Calculated properties

Calculations on K4SeSO6 [P3m1] (-1% biaxial strain in the (0001) plane) with r2SCAN meta-GGA yield a static dielectric constant of 8.

With DFT (PBEsol), we obtain for orthorhombic titanium platinum tin silicide Ti3Pt3SnSi2 [Imm2] (remark: doubtful) a static dielectric constant of 24.

Calculations on KLiMgS2 [I-4m2] with DFT (PBEsol) yield a static dielectric constant of 11.

With r2SCAN+D4, we obtain for BeCd4S5 [I-4] a static dielectric constant of 9.

With r2SCAN+D3(BJ)-ATM, we obtain for tetragonal KPo2Rb3 [P-4m2] a static dielectric constant of 6.

With r2SCAN meta-GGA, we obtain for cubic zinc titanium fluoride ZnTiF6 [Fm-3m] (ε_biax = +3% in the (001) plane) a static dielectric constant of 12.

With DFT (PBEsol), we obtain for MgB2SeS3 [Cm] a static dielectric constant of 15.

Calculations on monoclinic ClCs5F4 [C2/m] (+1.12% shear, axes [100] and [010]) with r2SCAN meta-GGA yield a static dielectric constant of 10.